Compound; Space group; Case; Theory; Result
ordered Sn0.5Ge0.5Se2; P2/m; two-dimensional crystal, thickness of 3 layers; r²SCAN+D3(BJ); IP 5.98 eV
InGaS2; R3m; sheet, 2 layers; LDA; average electron effective mass 0.19 mₑ